| formula | theory | remark | rate per path of descending the step by exchange (25 °C) [s⁻¹] | rate per path of descending the step by exchange (100 °C) [s⁻¹] | rate per path of descending the step by exchange (250 °C) [s⁻¹] | rate per path of descending the step by exchange (400 °C) [s⁻¹] |
|---|---|---|---|---|---|---|
| single Zr adatom at a type-A step edge (square microfacet) of Pd(111) | transition-state theory on RPBE with PBEsol's prefactor | the same calculation in r2SCAN+rVV10 missed its lab check on barriers; the adatom is metastable, as it's lower once it enters or rearranges the surface; the slab's magnetism may be an artefact; the prefactor is assumed, and may be tenfold off | 1.4e+09 | 6.5e+09 | 3.8e+10 | 1e+11 |